According to DFT (LDA), ordered PdPtSi₀.₅Ge₁.₅ (Pm, #6) has a V/N of 15.6 Å³ per atom.